Calculated properties

With hybrid DFT (HSE06), we obtain for orthorhombic Al3NP2 (space group No. 44) (at 20 GPa) a calculated lowest direct band-gap energy E_dir of 0.521 eV. Calculations on rhombohedral ordered In0.25Al0.75N (space group No. 160) with mTASK yield a calculated lowest direct band-gap energy E_dir of 2.284 eV.